DFT results

- MoP [P-6m2, hexagonal], freestanding 1.12 nm (10-10) film, asymmetric slab of 8 atomic layers, ordered Cl adlayer (9.7 atoms/nm²) on the P-terminated top surface: RPBE on rescaled r2SCAN geometries (remark: this method missed its lab check on elements' work functions) average work function of the top and bottom surfaces 4.46 eV